{"formula": "magnesium cobalt palladium boride (MgCoPd2B)", "sg": "P4/mmm", "xc": "PET-OMat-S (machine-learned potential)", "bulk modulus B0 [GPa]": 144}
{"formula": "Br1 Rh1 Te1", "sg": "P3m1", "xc": "vdW-DF", "bulk modulus B0 [GPa]": 27}